Calculated properties

Nd2Ni12P7 (P-6) by DFT (PBEsol) => volume 12.3 Å³ per atom